At the HSE level, tetragonal RhPt2Al3(110) (space group P4/mmm, #123) (6.2 Å thick film) shows a DOS within ~0.2 eV of E_F of 0.335 states/eV per atom.

According to r2SCAN+SOC, the (100) surface of TaNbNi (space group Fddd) (7.5 Å film) has a DOS within ~0.2 eV of E_F of 1.061 states/eV per atom.

According to GGA-PBEsol, Sc4Pt2Ag (space group R-3m) has a DOS within ~0.2 eV of E_F of 0.819 states/eV per atom.

According to r2SCAN+SOC, L21 ScPt2In(110) (11.5 Å thick film) (remark: doubtful) has a DOS within ~0.2 eV of E_F of 0.461 states/eV per atom.

At the r²SCAN level, tetragonal Mg5Pd4Sn (space group P4/mmm, #123) shows a DOS within ~0.2 eV of E_F of 0.311 states/eV per atom.

At the r2SCAN+SOC level, hexagonal TaW2MoP4(11-20) (space group P-6m2, #187) (4.8 Å thick film) shows a DOS within ~0.2 eV of E_F of 0.393 states/eV per atom.

According to AM05, orthorhombic Ti2NbIn(001) (space group Cmcm, #63) (4.7 Å thick film) (remark: doubtful: the cells may differ in a second way, such as a distortion that only some of them made, so their differences needn't come from the stated change) has a DOS within ~0.2 eV of E_F of 1.309 states/eV per atom.

At the MS0 level, tetragonal Hf4CN3(110) (space group P4/mmm, #123) (11.3 Å thick film) shows a DOS within ~0.2 eV of E_F of 0.268 states/eV per atom.

At the sX-LDA level, a (010) film of Au4AgSn (thickness t ≈ 13 Å (ordered-cell indices), In substitution at the outermost Au sites) shows a DOS within ~0.2 eV of E_F of 0.236 states/eV per atom.

According to r2SCAN+SOC, cubic MoMn2Ga (space group Fm-3m, #225) (remark: doubtful) has a DOS within ~0.2 eV of E_F of 0.455 states/eV per atom, a maximum local spin moment of 3.454 μ_B and a maximum on-site orbital magnetic moment (absolute value) of 0.008 μ_B.

According to r2SCAN+SOC, orthorhombic In4GeS3(100) (space group Pmmn, #59) (11.1 Å thick film) has a DOS within ~0.2 eV of E_F of 0.271 states/eV per atom.

According to GGA-PBEsol, trigonal Cr2Mn(11-20) (space group P-3m1, #164) (9.8 Å thick film) has a DOS within ~0.2 eV of E_F of 1.471 states/eV per atom.

According to HSE, monoclinic Mg2GaAl2 (space group P2/m, #10) has a DOS within ~0.2 eV of E_F of 0.339 states/eV per atom.

At the r²SCAN level, AuSn4 (space group I41/a) shows a DOS within ~0.2 eV of E_F of 0.478 states/eV per atom.

According to GGA-PBEsol, a (0001) film of TaRu3 (about 9 Å thick, with Al for the outermost Ru) has a DOS within ~0.2 eV of E_F of 0.828 states/eV per atom.

According to GGA-PBEsol, a (010) film of Sc2Ni2Zn (about 8 Å thick (on the ordered crystal's own axes), with Pt for the outermost Ni) has a DOS within ~0.2 eV of E_F of 0.947 states/eV per atom and a maximum local spin moment of 0.000 μ_B.

According to r2SCAN+rVV10, the (10-10) surface of Sr2Ni3 (space group P-3m1) (10.5 Å film) (remark: doubtful: the cells may be in different spin or electronic states, so their differences needn't come from the stated change) has a DOS within ~0.2 eV of E_F of 1.131 states/eV per atom.

According to r2SCAN+rVV10, the (110) surface of RhNi4Cu4 (space group I4/mmm) (10.7 Å film) has a DOS within ~0.2 eV of E_F of 0.994 states/eV per atom, a spin polarisation in the vicinity of the Fermi level of -59.75 % and a maximum local spin moment of 0.848 μ_B.

At the r2SCAN+SOC level, hexagonal HfAu2Al(10-10) (space group P6_3/mmc, #194) (3.8 Å thick film) shows a DOS within ~0.2 eV of E_F of 1.046 states/eV per atom.

According to HSE, the (110) surface of V2Rh3 (space group Immm) (8.6 Å film) has a DOS within ~0.2 eV of E_F of 0.789 states/eV per atom.

According to SOGGA, double perovskite Sr2CoOsO6 (space group I4/m, #87) has a DOS within ~0.2 eV of E_F of 0.837 states/eV per atom, a spin polarisation in the vicinity of the Fermi level of 18.19 % and a maximum local spin moment of 2.611 μ_B.

At the r2SCAN+D3(BJ) level, a sheet of monoclinic NpSe3 (space group P2_1/m, #11) (N = 2 layers) shows a DOS within ~0.2 eV of E_F of 0.413 states/eV per atom, a spin polarisation in the vicinity of the Fermi level of 100 % and a maximum local spin moment of 3.074 μ_B.

At the r²SCAN level, rhombohedral PdNi3(11-20) (space group R-3m, #166) (3.9 Å thick film) shows a DOS within ~0.2 eV of E_F of 1.094 states/eV per atom, a spin polarisation in the vicinity of the Fermi level of -66.67 % and a maximum local spin moment of 0.942 μ_B.

According to HSE, orthorhombic LaYCo2(010) (space group Amm2, #38) (10.0 Å thick film) has a DOS within ~0.2 eV of E_F of 0.420 states/eV per atom.

According to r²SCAN, monoclinic WP4 (space group C2/c, #15) has a DOS within ~0.2 eV of E_F of 0.084 states/eV per atom.

At the LDA level, tetragonal Rh2PdZn3 (space group P4/mmm, #123) shows a DOS within ~0.2 eV of E_F of 0.429 states/eV per atom.

At the HSE level, tetragonal Co2NiAl(100) (space group I-4m2, #119) (3.6 Å thick film) shows a DOS within ~0.2 eV of E_F of 0.234 states/eV per atom, a spin polarisation in the vicinity of the Fermi level of 42.95 % and a maximum local spin moment of 2.069 μ_B.

According to MVS, the (110) surface of CaMgLa2 (space group P4/mmm) (8.5 Å film) has a DOS within ~0.2 eV of E_F of 0.730 states/eV per atom.

At the GGA-PBEsol level, hexagonal GdNiAl(10-10) (space group P-62m, #189) (5.9 Å thick film) shows a DOS within ~0.2 eV of E_F of 0.890 states/eV per atom, a spin polarisation in the vicinity of the Fermi level of -0.10 % and a maximum local spin moment of 6.989 μ_B.

According to SOGGA, rhombohedral RhPt4 (space group R-3m, #166) has a DOS within ~0.2 eV of E_F of 1.820 states/eV per atom.

According to HSE, TiAlN2 (space group R-3m) has a DOS within ~0.2 eV of E_F of 0.240 states/eV per atom and a ⟨v_F⟩ of 6.744 10⁵ m/s.

According to SOGGA, the (110) surface of Ir4CuAl5 (space group P4/mmm) (8.4 Å film) has a DOS within ~0.2 eV of E_F of 0.403 states/eV per atom.